r²SCAN gives a Zn atom (bonded to 3 O; 3.53 Å from the defect) at an O vacancy holding two H (charge 0; as two H on metals; the missing O was bonded to 4 Zn; nearest metals Zn at 2.0 Å, Zn at 2.1 Å, Zn at 2.4 Å, Zn at 2.8 Å and Zn at 2.9 Å) in amorphous Ga-Zn oxide (Ga:Zn = 1:5) (remark: not checked against measurements; a learned potential made the glass; includes a lasting rearrangement of the glass; with the core hole its sign may differ) an initial-state Zn 1s core-level binding energy shift relative to the Zn average in the defect-free film of 0.90 eV and a Zn 1s BE shift (initial state only, same atom, defective minus pristine) of 0.09 eV. r²SCAN predicts that a Zn atom (with a share of the trapped electrons; neighbours O at 1.90, 2.10 and 2.14 Å; nearest metal Zn at 2.44 Å; 2.01 Å from the defect) at an O vacancy (charge 0; the missing O was bonded to 1 In and 3 Zn; nearest metals Zn at 1.5 Å, Zn at 2.0 Å, Zn at 2.4 Å, In at 2.5 Å and Zn at 3.1 Å) in amorphous In-Zn oxide (In:Zn = 1:5) (remark: not checked against measurements; a learned potential made the glass; with the core hole its sign may differ) has an initial-state Zn 1s core-level binding energy shift relative to the Zn average in the defect-free film of 0.73 eV and a Zn 1s BE shift (initial state only, same atom, defective minus pristine) of 0.58 eV.